Calculated properties

PBE gives LuBiAl2O6 [Fm-3m] a directionally averaged hole effective mass (harmonic mean) of 0.918 m₀.